r²SCAN with independent particles and HSE06's gap, where absorption reaches 1 per μm predicts that defect chalcopyrite ZnAl2Te4 (gap: HSE06, wavelength: 193, thickness: 500) has a photon energy at which absorption reaches 1 per μm of 2.59 eV.

r²SCAN with independent particles and HSE06's gap, where absorption reaches 1 per μm predicts that ordered PbHf0.5Ti0.5O3 (No. 146) (remark: by direct transitions alone, 0.64 eV above the indirect gap) has a photon energy at which absorption reaches 1 per μm of 4.32 eV.

r²SCAN+U with independent particles and r²SCAN+U's gap, where absorption reaches 1 per μm gives Cr3Rh2O12 (R-3) a photon energy at which absorption reaches 1 per μm of 1.15 eV.

r²SCAN with independent particles and HSE06's gap, where absorption reaches 1 per μm gives CaO2 (No. 15) (gap: HSE06, wavelength: 589, thickness: 500) a photon energy at which absorption reaches 1 per μm of 5.49 eV.

r²SCAN+rVV10 with independent particles and HSE06's gap, where absorption reaches 1 per μm gives InMoTe2Br (No. 29) a photon energy at which absorption reaches 1 per μm of 1.55 eV.

r²SCAN with independent particles and r²SCANh's gap, where absorption reaches 1 per μm predicts that TiZnSb2 (I-42d) (gap: own, wavelength: 589, thickness: 500) (remark: by direct transitions alone, 0.37 eV above the indirect gap) has a photon energy at which absorption reaches 1 per μm of 1.47 eV.

r²SCAN with independent particles and HSE06's gap, where absorption reaches 1 per μm gives In2GaSiS3 (No. 164) a photon energy at which absorption reaches 1 per μm of 1.76 eV.

r²SCAN with independent particles and HSE06's gap, where absorption reaches 1 per μm predicts that foordite (SnNb2O6) (remark: by direct transitions alone, 0.13 eV above the indirect gap) has a photon energy at which absorption reaches 1 per μm of 2.62 eV.

r²SCAN with independent particles and HSE06's gap, where absorption reaches 1 per μm predicts that Cs3Ti2O2Br7 (No. 63) has a photon energy at which absorption reaches 1 per μm of 3.41 eV.

r²SCAN+U with independent particles and HSE06's gap, where absorption reaches 1 per μm gives MgTaV2O6 (No. 1) (gap: HSE06, wavelength: 633, thickness: 200) (remark: by direct transitions alone, 0.02 eV above the indirect gap) a photon energy at which absorption reaches 1 per μm of 1.58 eV.

r²SCAN+rVV10 with independent particles and HSE06's gap, where absorption reaches 1 per μm predicts that ordered In0.5Ga0.5Se (No. 160) has a photon energy at which absorption reaches 1 per μm of 1.43 eV.

r²SCAN with independent particles and HSE06's gap, where absorption reaches 1 per μm gives Hg2WO4 (No. 7) (remark: by direct transitions alone, 0.55 eV above the indirect gap) a photon energy at which absorption reaches 1 per μm of 3.46 eV.

r²SCAN with independent particles and HSE06's gap, where absorption reaches 1 per μm gives GeSe2 (No. 137) (remark: by direct transitions alone, 0.20 eV above the indirect gap) a photon energy at which absorption reaches 1 per μm of 1.28 eV.

r²SCAN with independent particles and HSE06's gap, where absorption reaches 1 per μm gives GeSb12O20 (No. 197) (remark: by direct transitions alone, 0.51 eV above the indirect gap) a photon energy at which absorption reaches 1 per μm of 3.86 eV.

r²SCAN with independent particles and HSE06's gap, where absorption reaches 1 per μm predicts that LaBiTc2O10 (P1) (gap: HSE06, wavelength: 589, thickness: 500) (remark: by direct transitions alone, 0.04 eV above the indirect gap) has a photon energy at which absorption reaches 1 per μm of 3.42 eV.

r²SCAN with independent particles and HSE06's gap, where absorption reaches 1 per μm gives KBeInSiS4 (C2) (remark: by direct transitions alone, 0.27 eV above the indirect gap) a photon energy at which absorption reaches 1 per μm of 3.11 eV.

r²SCAN with independent particles and HSE06's gap, where absorption reaches 1 per μm predicts that GeSiB2As4O13 (No. 1) (gap: HSE06, wavelength: 589, thickness: 500) has a photon energy at which absorption reaches 1 per μm of 5.83 eV.

an independent-particle absorption spectrum (r²SCAN+rVV10, shifted to HSE06's gap) gives In6Ga4Te25 (C2/m) (remark: by direct transitions alone, 0.60 eV above the indirect gap) a photon energy at which absorption reaches 1 per μm of 1.55 eV.

r²SCAN with independent particles and HSEsol's gap, where absorption reaches 1 per μm gives Cu2Hg3Ga2S2Cl6 (No. 2) (gap: own, wavelength: 1064, thickness: 500) a photon energy at which absorption reaches 1 per μm of 2.56 eV.

r²SCAN+rVV10 with independent particles and HSE06's gap, where absorption reaches 1 per μm predicts that BaTb2S4 (No. 62) (remark: 0.77 eV above the gap) has a photon energy at which absorption reaches 1 per μm of 3.35 eV.

r²SCAN with independent particles and HSE06's gap, where absorption reaches 1 per μm gives PtS2 (R-3m) (gap: HSE06, wavelength: 589, thickness: 500) (remark: by direct transitions alone, 0.48 eV above the indirect gap) a photon energy at which absorption reaches 1 per μm of 1.92 eV.

r²SCAN with independent particles and HSE06's gap, where absorption reaches 1 per μm gives Ti5WO13 (No. 5) (gap: HSE06, wavelength: 589, thickness: 500) (remark: 0.37 eV above the gap) a photon energy at which absorption reaches 1 per μm of 3.89 eV.

r²SCAN with independent particles and HSE06's gap, where absorption reaches 1 per μm gives Ba13GeO14 (No. 11) (gap: HSE06, wavelength: 589, thickness: 500) a photon energy at which absorption reaches 1 per μm of 1.61 eV.

r²SCAN+U with independent particles and r²SCAN+U's gap, where absorption reaches 1 per μm predicts that CuO (No. 180) (remark: by direct transitions alone, 0.33 eV above the indirect gap) has a photon energy at which absorption reaches 1 per μm of 1.44 eV.